Q: What does HSE06 on r²SCAN+rVV10 geometries give for wurtzite GaN with Mg on 2.08% of the cation sites and O on 2.08% of the anion sites (stress-free, one quasi-random Ga47MgN47O cell) (remark: this method missed its lab check)?
A: The calculated VBM–CBM gap (counting any defect levels) is 3.23 eV.

Task: estimate the r²SCAN on HSE06 geometries result for a vacancy–H defect pair (V_N–H_i) in wurtzite aluminum nitride (defect charge -1, electron spin 1/2, point symmetry ~C1).
Answer: total spin population on the Al atoms 0.68 electrons, total spin population on the H atoms 0.04 electrons and total spin population on the N atoms 0.28 electrons

Q: What does PBE0-D3(BJ) give for the gas-phase reaction Mo(O)H4 → Mo(O)H3 + H (remark: not checked against measurements; a structure keeps a stray imaginary mode)?
A: The bond dissociation energy at 298 K (as an enthalpy) is 252.1 kJ mol⁻¹ and the reaction entropy change at 298 K, 1 bar is 131 J/(mol K).

Q: What does ωB97M(2)//PBE0-D3(BJ) give for the gas-phase reaction TaF5(AsH3) → TaF5 + AsH3 (remark: not checked against measurements)?
A: The bond dissociation energy at 298 K (as an enthalpy) is 48.0 kJ mol⁻¹.

Task: estimate the rev-vdW-DF2 result for an ordered monolayer of the phosphonic acid C2H7O3P (R-PO(OH)2 → RPO3H* + ½ H2, R = ethyl) on unmodified ruthenium (0001) (molecular coverage 3.97 nm⁻², 1 per periodic cell) (remark: this kind of calculation missed its lab check).
Answer: monolayer height, measured from the uncoated surface's highest atom to the molecules' highest atom with H omitted 4.9 Å

Task: estimate the ωB97M-V//ωB97X-D3(BJ) result for gaseous FeCpCl⁻ (anion of: chloro(cyclopentadienyl)iron).
Answer: ground-state multiplicity 4

Q: What does PBEsol + Landauer transport give for Mn at the Σ3 (111)[1-10] STGB in bcc Mo (replacing Mo, 5.82 solute atoms per nm²) (remark: the same calculation in r2SCAN missed its lab check on pure metals' clean boundaries; the functionals differ widely on the added resistance; what a magnetic solute adds depends strongly on the functional; the functionals differ on the solute's moment; may not be converged; its magnetic state is unsure)?
A: The RA_↑ is 2.22 fΩ m² and the spin-down RA product is 2.22 fΩ m².

Task: estimate the r²SCAN+rVV10 result for Mo(CO)6 adsorbed on a full inhibitor layer of trichloro(propyl)silane (bound by Si(nPr)Cl3 → SiC3H7* + 3 Cl*; 1.3 per nm²), less one molecule per cell, on bare W(110) slab (1.48 nm² supercell) (remark: the adsorbed molecule has taken so much charge that it has all but reacted).
Answer: shortest carbon–tungsten distance, from the molecule to the surface 2.01 Å, shortest oxygen–tungsten distance, from the molecule to the surface 2.00 Å, height of the precursor Mo atom above the topmost heavy atom of the undisturbed layer -1.9 Å and Bader charge of the adsorbate -3.66 e

Q: What does PBE0-D3(BJ)//ωB97X-D3(BJ) give for the gas-phase dissociation EtOH → C2H5 + OH (parent molecule: ethanol) (remark: not checked against measurements)?
A: The D_0 is 3.84 eV.

Task: estimate the B2GP-PLYP-D3(BJ)//ωB97X-D3(BJ) result for the gas-phase dissociative electron attachment e⁻ + ScCl3(OMe2) → ScCl2(OMe2)⁻ + Cl (remark: not checked against measurements; a ground state's spin is unsure).
Answer: thermodynamic threshold (T = 0 K) 5.31 eV

Task: estimate the one-shot HSE06 on r²SCAN+rVV10 orbitals and geometries result for a free-standing slab model of the anatase (I41/amd) TiO2 (112) surface containing 6 cation layers (exchange of one O for 2 Cl on both faces, 1 per face per 29 Å² cell) (remark: not checked against measurements).
Answer: surface energy γ (mean of both faces, relative to the crystal and free HCl and H2O at 0 K) 0.53 J/m2, total-energy change per oxygen atom of the bare film replaced by 2 Cl, with uptake of HCl and release of H2O (exothermic if negative) -0.590 eV and ionization potential change ΔI compared with the bare slab (bulk valence band top to vacuum level, both faces averaged) 0.64 eV

Task: estimate the PBEsol + Boltzmann transport result for Al-terminated CsCl-type RuAl(100) with a flat, clean surface (primitive surface cell) (remark: the same calculation in r2SCAN missed its lab check on pure metals).
Answer: 1 - p (0 for a specular surface) 0.014, resistivity increase due to surface scattering times film thickness, per surface, for thick films 0.12 μΩ cm nm, diffuse scattering fraction 1 - p before relaxation (0 for specular scattering) 0.053 and resistivity size-effect coefficient per surface, Δρ × t, thick-film limit, diffuse limit (p = 0) 8.45 μΩ cm nm

Q: What does r²SCAN+rVV10 give for W(CO)6 adsorbed on bare Ge(100), with buckled dimers (p(2×2)) (coverage 0.78 per nm², intact) (remark: at best metastable, as a reacted form is lower in r2SCAN+rVV10)?
A: The Bader net charge on the adsorbed molecule or its fragments is -0.09 e and the vacuum energy level shift on adsorption is -0.08 eV.

Q: What does HISS give for a vacant O site with 2 N occupying 2 adjacent O sites, near the amorphous Al2O3/amorphous InGa3Zn2O8 interface (a-InGa3Zn2O8 side of interface 1, d = 0.3 Å) (remark: one site in one model; the defect moves or rebonds away from this site; includes a wider rearrangement of the stack; the same calculation in HSE06 missed its lab check)?
A: The ε(+4/+3) − E_VBM, a-InGa3Zn2O8 is 2.33 eV.

Q: What does a mean-field microkinetic model on optB88-vdW//rev-vdW-DF2 (worse than guessing on published processes) give for the [RhCl(CO)2]2/Al(CH3)3/H2 thermal ALD process for RhAl on Al/Rh-terminated RhAl(110) (doses: 10 Pa for 2 s then 100 Pa for 10 s then 100 Pa for 10 s, with 5 s purges) (remark: this model missed its lab check; growth from the precursor alone may be false; the model has no sink for the precursor's carbon, so any that stays limits growth; a dose's limit may be the assumed depth at some temperatures)?
A: The T_min of the ALD window (scan range 50–400 °C) is 300 °C.

Q: What does scalar-relativistic PBE0 give for an isolated pair of neutral Ti and V atoms (lowest electronic state found, head-on collision, by centre-of-mass energy) (remark: not checked against measurements)?
A: The r_min(E = 1000 eV) is 0.4944 Å and the r_min(E = 3000 eV) is 0.3311 Å.